Calculated properties

| crystal | space group | functional | D(E) averaged from about 0.4 eV below to about 0.4 eV above EF [states/eV per atom] |
|---|---|---|---|
| TaNb3N4 | Pmm2, no. 25 | rev-vdW-DF2 | 0.200 |